Simulation summary

Calculations on a single Ga atom adsorbed on a suspended 2H-WS2 monolayer with rev-vdW-DF2 (remark: depends on the cell's size; not checked against measurements) yield a binding energy of the free neutral atom to the sheet (positive if bound) of 1.08 eV.

Calculations on an adatom of S on free-standing monolayer 1T-PtSe2 with r2SCAN+rVV10 (remark: depends on the cell's size; not checked against measurements) yield a binding energy of the free neutral atom to the sheet (positive if bound) of 2.54 eV.

Calculations on Al adatom on a freestanding SnO monolayer with HSE06 (remark: the same atoms are lower as another defect; depends on the cell's size; not checked against measurements) yield a binding energy of the free neutral atom to the sheet (positive if bound) of 2.31 eV.

With rev-vdW-DF2, we obtain for H adatom on a freestanding TiS3 monolayer (remark: depends on the cell's size; a carrier spreads over the cell; the same atoms are lower as another defect; not checked against measurements) a binding energy of the free neutral atom to the sheet (positive if bound) of 1.73 eV.